crystal & system & method & remark & E_ads for reactive adsorption from the gas phase (negative if exothermic) [eV] \\
\hline
MoF6 adsorbed on GaN(0001), with OH on three in four of the top Ga atoms and H2O on the rest & coverage 0.95 per nm², reacted: MoOF6 (with O from the surface, on Ga) & HSE06-D3//r2SCAN+rVV10 & not checked against measurements; the slab has an unscreened polarization field; the surface is metastable, as it has a lower form; other products may be lower & -2.15 \\
SiHMe3 adsorbed on bare rutile TiO2(110) & coverage 0.87 per nm², reacted: split into SiC3H9 (on O) and OH (with O from the surface, unbound), 1 Si-H bond opened & r2SCAN+rVV10 & not checked against measurements; electrons probably enter the slab's conduction band, so it's sensitive to the cell and method; depends on the slab's thickness; other products may be lower & -1.07 \\